Calculated properties

| Formula | Space group | Functional | Remark | Result |
|---|---|---|---|---|
| In2Bi2Te5 | P-3m1 | r2SCAN, for the best-conducting or the mean polarisation | above a zero of ε1 at 0.74 eV that is too damped to count | lowest plasmon energy ħω_p (highest-conductivity or averaged polarization) 15.39 eV |
| Ag2BaGeS4 | I-42m | r2SCAN+rVV10 | - | highest Γ-point phonon frequency without LO–TO splitting 394 cm⁻¹; position of the strongest IR band 394 cm⁻¹; IR intensity ratio I_max/ΣI 31 %; IIR of the most intense line 647 km/mol per formula unit; total integrated infrared absorption intensity per unit volume 11.05 km/mol per Å³ |
| Bi2CaTe4 | R-3m | HSE06+D3 | - | heat of formation -0.70 eV per atom |
| W5Ta7 | P4/mmm | anisotropic Eliashberg theory in r2SCAN | - | superconducting transition temperature from anisotropic Eliashberg theory with the r2SCAN functional 1.9 K |